alpha-vanadium pentoxide(010), slab thickness = 17.3 Å
functional: DFT (PBEsol)
computed band gap: 0.92 eV
experimental value: bulk V2O5 (Pmmn): band gap 2.2 eV (indirect)

alpha-LiAlO2 (space group R-3m), (11-20) surface, 8.4 Å film
functional: PBE0@PBE
computed band gap: 5.93 eV